Simulation summary

Within DFT (PBEsol), cubic ZnS (-0.8% uniaxial strain along [111]) is found to have a total energy per atom referenced to zero strain of 0.562 meV per atom and a stress along the uniaxial loading direction (positive for tension) of -0.969 GPa.

Within DFT (PBEsol), galena (PbS) [No. 225] (+3.6% biaxial strain in the (001) plane, other dimensions held) is found to have a total energy per atom referenced to zero strain of 29.49 meV per atom and a direction-averaged in-plane stress σ<sub>ip</sub> (positive for tension) of 4.662 GPa.